DFT results

With hybrid DFT (HSE06), we obtain for a Co-on-Al substitution in alpha-Al2O3 (charge +1, spin 1/2, about C3 symmetry, nucleus: Co with 6 O at 1.86 to 1.90 Å, part of the defect and with the most spin) (remark: not checked against measurements) a ⁵⁹Co nuclear quadrupole coupling constant of 148 MHz and an EFG asymmetry parameter η of 0.00.
With hybrid DFT (HSE06), we obtain for a Co-on-Ti substitution in rutile TiO2 (charge 0, spin 1/2, about C1 symmetry, nucleus: Co with 6 O at 1.85 to 1.91 Å, part of the defect and with the most spin) (remark: not checked against measurements; a lower, rearranged state exists) a ⁵⁹Co nuclear quadrupole coupling constant of -134 MHz and an EFG asymmetry parameter η of 0.33.